DFT results

Q: What does DFT (r2SCAN) give for an O atom (bonded to 3 Ga; to 4 Ga without the defect; 3.94 Å from the defect) at two interstitial H from a split H2 (charge 0; as one H on metal and a hydroxyl; the metals nearest to either H are Ga at 1.6 Å, Ga at 2.4 Å, Ga at 2.5 Å, Zn at 2.8 Å and Ga at 3.0 Å) in amorphous Ga-Zn oxide (Ga:Zn = 5:1) (remark: such values missed their lab check; a learned potential made the glass)?
A: The ¹⁷O quadrupolar coupling constant C_Q is 4.25 MHz and the η_Q is 0.09.

Task: estimate the rev-vdW-DF2 result for an ordered monolayer of the alcohol C8H18O (R-OH → RO* + H*, R = octyl, H* on a surface anion) on adsorbate-free β-phase Ga2O3(010) (1.46 molecules per square nanometre, with 1 in the computational cell) (remark: this kind of calculation missed its lab check; such tilts were far too large; includes a rearrangement of the surface).
Answer: angle between the chain axis and the surface normal 82 degrees

Q: What does rev-vdW-DF2//r²SCAN+rVV10 give for the reaction ZrH3* + F* + SiH4(g) → ZrH4* + SiH3F(g) at a top Zr atom (originally bonded to 6 F; already out on the surface, 6.4 Å from its lattice site) on fluorinated monoclinic ZrO2(-111), with 18.0 F per nm² (in a rebuilt form of the surface, 1.33 nm² cell) (remark: not checked against measurements; includes a rearrangement of the surface; the surface has many rebuilt forms, and lower ones may exist; the surface is metastable, as it has a lower form)?
A: The energy change on ligand uptake is 0.99 eV.

Task: estimate the HSE06 on r²SCAN geometries result for an O atom (bonded to 4 Zn; 3.31 Å from the defect) at an O vacancy (charge +2; the missing O was bonded to 4 Zn; nearest metals Zn at 2.0 Å, Zn at 2.2 Å, Zn at 2.6 Å, Zn at 2.9 Å and Zn at 3.3 Å) in amorphous Ga-Zn oxide (Ga:Zn = 1:5) (remark: such values missed their lab check; a learned potential made the glass).
Answer: ¹⁷O quadrupolar coupling constant C_Q 3.83 MHz

Q: What does collision-limit rate theory on ωB97M-V//ωB97X-D3(BJ) give for the exchange reaction ZrHCl3(g) + BH3(g) → ZrH2Cl2(g) + BH2Cl(g) (remark: not checked against measurements; no saddle was found, and the real rate may be far lower; the pair may be trapped as a complex)?
A: The log₁₀ of the upper-bound fraction of reactive collisions at 100 °C (infinite-pressure limit) is -14.5, the log₁₀ of the upper-bound fraction of reactive collisions at 200 °C (infinite-pressure limit) is -11.3, the log₁₀ of the upper-bound fraction of reactive collisions at 300 °C (infinite-pressure limit) is -9.1 and the log₁₀ of the upper-bound fraction of reactive collisions at 400 °C (infinite-pressure limit) is -7.6.

Task: estimate the r²SCAN ΔSCF on r²SCAN+rVV10 geometries result for a Mg atom (in C5H5Mg; bonded to 3 C, and to 2 N of the surface) of the adsorbed product of the step N-H* + MgCp2 → N-Mg(C5H5)* + CpH on AlN(10-10) with one NH2 adsorbed at each top-layer Al site and one H at each top-layer N site (θ = 1.08 nm⁻²) (remark: its lab check passed, but had no case like this; its calibration, in a metal, may not carry over; the product may have lower forms).
Answer: E_B(Mg 2p3/2) (adsorbate-free surface E_vac = 0, calibrated to one experimental line) 54.91 eV

Q: What does r²SCAN+rVV10 give for isolated Pb atom on substrate-free 1T-SnS2 single layer with a cross-layer S vacancy pair on nearest-neighbour top and bottom sites (remark: this method missed its lab check)?
A: The depth of the deepest binding site below the free-atom energy (positive if bound) is 3.37 eV, the E_TS (through-sheet penetration, free atom = 0) is -1.31 eV, the E_f at the lowest-energy site (μ_Pb = bulk Pb) is -0.27 eV, the transition-state energy for passing through the sheet, relative to bulk Pb is 1.79 eV, the ΔE_min (ref. adatom on pristine sheet) is -1.14 eV and the energy difference between the penetration transition state and an adatom on the pristine sheet, positive if the transition state is higher is 0.92 eV.

Task: estimate the r²SCAN on HSE06 geometries result for the Si_B–H_i complex in h-BN (P63/mmc) (at the measured lattice, charge +1, spin 1/2, about Cs symmetry, nucleus: N with 1 H at 1.03 Å, 2 B at 1.52 Å and 1 Si at 1.80 Å, 1.8 Å from the atom with the most spin) (remark: this charge is never the stable one; in a test radical the isotropic part was over 25% off the all-electron value).
Answer: a_iso(¹⁴N) 40.1 MHz and nitrogen-14 anisotropic hyperfine parameter (A∥ − a)/2 3.11 MHz

Q: What does r²SCAN-D4/SMD//B3LYP-D4 give for Si–Ge bond cleavage in SiH2(GeH3)-GeH3 (a cluster model of SiGe) by F⁻ in aqueous solution (1 further explicit water, etchant at 1 mol/L, associative path) (remark: this method missed its lab check; the change with temperature is unreliable; with so few waters the barrier may be far off; ωB97M-V's barriers for Ge and SiGe are far above those from measured etch rates)?
A: The base-10 logarithm of the per-bond Eyring rate in s⁻¹ at 80 °C and an etchant concentration of 1 mol L⁻¹ is 6.7.

Q: What does DFT (r2SCAN) give for the point defect S_Si in diamond cubic Si (charge state q = 0) (remark: rough, as its electronic state depends on the k-points)?
A: The shortest S–Si interatomic distance is 2.39 Å and the S–Si distance (2nd to 4th nearest Si atoms) is 2.49 Å.

Q: What does RPBE//r²SCAN+rVV10 give for initially bare Co(0001), after adsorbing 14.3 Cl per nm² (0.63 nm² cell) (remark: a rebuilt layer, which a real surface needn't reach; r2SCAN+rVV10 missed its lab check on level shifts)?
A: The φ is 6.38 eV and the ΔΦ relative to the unmodified surface is 1.55 eV.

Task: estimate the ωB97M-V/C-PCM//B3LYP-D4 result for the aqueous cleavage of the Ge-O bond of Ge(GeH3)(OH)2-OGeH3 (a cluster model of germanium's native oxide) by F⁻ (1 M etchant, 3 more waters treated explicitly, associative channel) (remark: this method missed its lab check; the change with temperature is unreliable).
Answer: base-10 logarithm of the per-bond Eyring rate in s⁻¹ at 80 °C and an etchant concentration of 1 mol L⁻¹ 2.1

Q: What does hybrid DFT (HSE06) give for the point defect Ag_Ge in diamond-cubic Ge (Fd-3m) (at the measured lattice, charge -2, spin 1/2, about Cs symmetry, nucleus: Ag with 4 Ge at 2.43 to 2.48 Å, part of the defect, 2.48 Å from the atom with the most spin) (remark: transition-metal guests' couplings missed their lab check; probably depends on the cell's size; sensitive to the k-mesh; rough, as it's sensitive to the k-mesh; the orbital term is left out, and may be large)?
A: The isotropic hyperfine coupling constant of ¹⁰⁷Ag is 13.2 MHz and the silver-107 anisotropic hyperfine interaction parameter b (with A∥ = a + 2b) is -13.9 MHz.

Q: What does LAK on r²SCAN geometries give for an O atom (bonded to 1 In, 1 Ga and 1 Zn; 3.37 Å from the defect) at interstitial H (charge -1; as a hydroxyl; nearest metals Ga at 2.3 Å, Ga at 2.3 Å, Zn at 2.8 Å, Zn at 3.0 Å and In at 3.0 Å) in amorphous In-Ga-Zn oxide (In:Ga:Zn = 1:2:1) (remark: such values missed their lab check; a learned potential made the glass; metals trap two of the electrons, and in HSE06 such forms are almost never as stable as charge +1; includes a lasting rearrangement of the glass)?
A: The ¹⁷O quadrupolar coupling constant C_Q is 5.14 MHz.

Q: What does r²SCAN+rVV10//rev-vdW-DF2 give for CH3OH* dissociation to CH2OH* and H* on Ru(0001) with 1.9 preadsorbed methylcyclopentadienyl groups per nm² (periodic surface cell of 1.59 square nanometres) (remark: the same calculation in rev-vdW-DF2 missed its lab check on clean surfaces' barriers; the clean surface's cell may differ in width)?
A: The coverage-induced shift of the transition-state energy from its clean-surface value, both relative to the gas phase is 0.18 eV.

Q: What does ωB97M-V/SMD//B3LYP-D4 give for cleavage of the Si-N bond in SiF3-N(SiH3)2, a cluster model of silicon nitride, by NH2OH via its O atom, in water (1 M etchant, 3 more waters treated explicitly, associative channel) (remark: this method missed its lab check; ωB97M-V's Si-N barriers are far below those from measured etch rates)?
A: The electronic part (gas phase) of the Gibbs activation barrier at 25 °C is 22.0 kJ mol⁻¹, the continuum solvation component of the Gibbs free energy barrier at 25 °C is 49.2 kJ mol⁻¹, the zero-point correction to the Gibbs free energy barrier at 25 °C is -6.7 kJ mol⁻¹, the thermal enthalpy contribution to the Gibbs free energy of activation at 25 °C is 2.2 kJ mol⁻¹ and the ΔG‡ − ΔH‡ at 25 °C (entropic term, −TΔS‡) is -8.4 kJ mol⁻¹.

Q: What does HSE06 on r²SCAN geometries give for Zn-site-doped ZnO (P63mc, [Hf]/([Hf]+[Zn]) = 6.25%, N_Hf = 2.6×10²¹ cm⁻³) (neutral dopants in a periodic supercell, lattice constants fixed at the undoped r2SCAN values, 3m site symmetry, without SOC) (remark: this method missed its lab check; another form is close in energy, and other methods may prefer it)?
A: The conductivity effective mass along c (pristine host, rigid-band model, same electron density) is 0.639 m₀ and the basal-plane (⊥ c) electron conductivity mass of the pristine host under equivalent rigid-band n-type doping is 0.683 m₀.

Q: What does DFT (PBEsol) give for a single Ti adatom on Ti(0001) under 3% biaxial compressive strain (remark: not checked against measurements; the search for paths was incomplete; the clean slab's structure differs between functionals)?
A: The adatom migration barrier for hopping in the most favorable direction is 0.013 eV.

Q: What does ωB97M-V/SMD//B3LYP-D4 with no outer waters give for the [Mo(C6H6O7)(OH)2(H2O)] species in an aqueous medium (distorted octahedral, triplet, ligand bound by 1 alcohol OH and 2 carboxyl O, protonated at carboxyl O and coordinated alcohol O; ligand, in any protonation state: citrate)?
A: The Wiberg bond order of the Mo–O(carboxyl) bond is 0.50, the Wiberg index for Mo bonding to the coordinated alcohol OH of the ligand is 0.25, the lowest Mo–OH WBI is 0.87, the largest Mo–O(hydroxo) Wiberg bond index is 0.91 and the Mo–OH2 Wiberg bond index is 0.31.

Q: What does r²SCAN+rVV10 give for a neutral Ca atom on Ga's site in GaN (0001) face covered with adsorbed hydrogen (0.75 ML H coverage, 1.05 nm² surface cell) (remark: includes a rearrangement of the surface; the polar slab has an unscreened field)?
A: The mean length of the Ca atom's bonds to the host (in the top atomic layer (a covered site)) is 2.29 Å, the mean Ca–host bond length, layer 1, threefold site is 2.36 Å, the d_mean of the Ca–host bonds, Ca in the 3rd atomic layer is 2.25 Å and the ⟨d(Ca–host)⟩, layer 5 is 2.25 Å.

Task: estimate the DFT (LDA) result for Li and Ta co-doped wurtzite GaN (4.17% and 4.17% of cation sites, respectively) (zero stress, single Ga44Li2Ta2N48 SQS, homogeneous polarization switching via the nonpolar h-BN-like phase) (remark: the same calculation in r2SCAN+rVV10 missed its lab check; real films switch at far lower fields).
Answer: ideal coercive field from the steepest point of the switching energy profile, forward 33.3 MV/cm and intrinsic coercive field from the maximum slope of the switching path, backward 31.2 MV/cm

Q: What does rev-vdW-DF2 give for the band of the C-C stretch of CH bonded to two C and Hf (the higher in wavenumber of 2 such; 4 modes per cell) at the reacting site after the step O-H* + HfCp2Me2 → O-Hf(C5H5)2Me* + CH4 on α-cristobalite SiO2(101) surface with 4.9 single silanol groups per nm² (slab model with a cell area of 1.6 nm²) (remark: the product may have lower forms)?
A: The average length of the bonds undergoing the stretching vibration is 1.420 Å.

Task: estimate the RPBE result for Ni solute atom at the [001] symmetric tilt Σ5 (210) grain boundary in face-centred cubic Al (1 solute atom per 0.89 nm²) (remark: only its sign in r2SCAN was checked against measurements; may depend on the cell's size).
Answer: solute-induced change in the work of separation per solute atom in the Rice-Wang model, lowest-energy site on either fracture surface (negative = embrittling) 0.74 eV

Q: What does DFT (PBEsol) give for w-Al0.75Sc0.25N with 2.08% P on the anion sublattice (zero stress, single Al36Sc12PN47 SQS, homogeneous polarization switching via the nonpolar h-BN-like phase) (remark: not checked against measurements)?
A: The energy barrier for polarization reversal is 116.5 meV per formula unit, the energy difference between the reversed and initial states at fixed dopant positions is 12.8 meV per formula unit and the ½ΔP on switching, c-axis component is 112.0 μC/cm².

Task: estimate the HSE06 on r²SCAN geometries result for InP (F-43m) with F on 3.12% of the P sites (6.1×10²⁰ cm⁻³) (periodic array of neutral dopants, at the undoped r2SCAN+rVV10 lattice, site symmetry mm2, no spin-orbit coupling) (remark: not checked against measurements; another form is close in energy, and other methods may prefer it).
Answer: dopant-induced energy shift of the lowest-lying state split from the valence-band edge -0.102 eV, lowest-sublevel spectral weight of the split valence band edge E_v 58 %, energy shift upon doping of the second-lowest component of the split valence band maximum 0.013 eV and second-lowest-sublevel spectral weight of the split valence band edge E_v 30 %

Task: estimate the HSE06-D3(BJ)//r²SCAN+rVV10 result for the etch step (*N)(*O)2Si(OH) + H2O(g) → (*N)(*O)Si(OH)2 + *OH (H2O breaking the Si-O back bond) on amorphous Si2N2O terminated with 1.7 NH2, 3.4 OH and 3.4 NH groups per nm² (surface Si with pre-reaction bonds to O of 1.62, 1.63 and 1.63 Å and to N of 1.71 Å, of which the 1.63 Å one breaks, lateral cell area 1.18 nm²) (remark: its edge-sharing tetrahedra may be unusually reactive; one patch of a glass that a learned potential made; one site of one small amorphous model; the surface is metastable, as it has a lower form).
Answer: theoretical E_gap (thin slab, incl. surface states, products adsorbed) 4.80 eV

Q: What does r²SCAN on HSE06 geometries give for B on C's site next to B on C's site in 3C-SiC (F-43m) (3C polytype, charge -1, spin 1/2, about C2v symmetry, nucleus: C with 4 Si at 1.88 to 1.91 Å, 3.11 Å from the atom with the most spin, mean of 2 alike) (remark: in a test radical the isotropic part was over 25% off the all-electron value)?
A: The isotropic ¹³C hyperfine coupling constant is 22.6 MHz and the b(¹³C) (where A∥ = a + 2b) is 5.31 MHz.

Q: What does DFT (r2SCAN) give for molybdenum-doped Zn2SnO4 (P4122) (Mo on 3.12% of Zn sites, 7.7 × 10²⁰ Mo atoms per cm³) (r2SCAN cell dimensions of the dopant-free crystal, periodic neutral dopants on 6-coordinate sites with O ligands, spin-orbit effects excluded) (remark: not checked against measurements)?
A: The net magnetisation per impurity atom is 3.01 Bohr magnetons, the local magnetic moment of Mo is 2.50 Bohr magnetons and the magnetization on the sites adjacent to Mo is 0.13 Bohr magnetons.

Q: What does r²SCAN molecular dynamics give for the tellurium recoil atom in Sb2Te3 (tetradymite structure, PKA bonded to 6 Sb, 140-atom supercell at 0 K, r2SCAN+rVV10 lattice constants, recoil direction [0.07 -1 0.93 0.13], 47° off the nearest bond direction, impact parameter 1.9 Å to the Te atom 4.0 Å ahead) (remark: not checked against measurements; from the kinematics of one head-on collision with a free atom)?
A: The minimum xenon ion kinetic energy to reach the recoil threshold for any stable defect is 12.5 eV and the minimum electron kinetic energy to reach the recoil threshold for any residual lattice damage is 491 keV.

Q: What does optB86b-vdW on r²SCAN geometries give for Sn diffusion via vacancies in IrSi (Pnma) (Si-site species + V_Si pair, cell setting with b < a < c) (remark: not checked against measurements)?
A: The binding energy of the solute–vacancy pair (positive values mean binding) is 0.38 eV.

Task: estimate the DFT (r2SCAN) result for an extra Re atom in amorphous W2C (relaxed from the largest voids, mean over sites) (remark: this method missed its lab check; a learned potential made the glass; the glass settled further at some sites; other atoms move most in some hops; single hops understate the barrier to diffusion).
Answer: migration barrier of the lowest-energy single hop, relative to its starting site 2.19 eV

Q: What does r²SCAN molecular dynamics give for the gallium recoil atom in GaP (F-43m) (E_PKA = 18.8 eV, single run, coordination 4 P, 144-atom box, 0 K, recoil angle ≈3° to [100] and 53° to a PKA-to-neighbor bond vector, impact parameter b = 1.8 Å for P 4.2 Å ahead)?
A: The recoil atom kinetic energy after 654.04 fs is 0.03 eV.